Q: What does DFT (r2SCAN) give for RuY4S3 (Pm-3m)?
A: The V/N is 21.7 Å³ per atom.

Task: estimate the DFT (r2SCAN) result for BiTlLiNa (P4/nmm).
Answer: V/N 25.5 Å³ per atom

Task: estimate the DFT (r2SCAN) result for Mo2Nb2C3 (C2/c).
Answer: V/N 12.0 Å³ per atom

Task: estimate the DFT (r2SCAN) result for GdFeNi (Imma).
Answer: V/N 16.2 Å³ per atom

Task: estimate the r2SCAN+rVV10 result for AuK2AsS4 (P2_1/m).
Answer: V/N 26.2 Å³ per atom

Task: estimate the DFT (r2SCAN) result for Ge9O3N10 (P2_1/m).
Answer: V/N 13.9 Å³ per atom

Task: estimate the hybrid DFT (HSE06) result for Zn2GeSiP4 (I-4).
Answer: V/N 19.6 Å³ per atom

Q: What does DFT (r2SCAN) give for ordered Ga0.5Al1.5S3 (P1)?
A: The V/N is 21.9 Å³ per atom.